PBEsol+D3(BJ) run on CsRb2I3Br6 (C2/m) (remark: doubtful: it includes the strain energy of another functional's geometry) finished: energy of mixing from CsIBr2 and RbIBr2 in the R-3m structure = 0.377 meV/atom